lead magnesium sulfide PbMgS2 (P3m1, #156), at 8 GPa by PBEsol → atomic volume 23.8 Å^3/atom
RhSeSO8 (Cm, #8), at 2 GPa by B3LYP (remark: doubtful: the run may have ended in a false, metastable or unconverged electronic or spin state) → calculated energy band gap 0.00 eV
indium niobium sulfide InNbS3 (P2_1/m, #11), -1% biaxial strain in the (100) plane by r²SCAN+D3(BJ) → atomic volume 19.3 Å^3/atom
Hf2B3C (Imm2, #44), -2% uniaxial strain along [010] by r2SCAN → calculated energy band gap 0.00 eV